Computed values

AlOCl (space group Pca21) by r2SCAN+rVV10 → calculated single-layer band gap 5.06 eV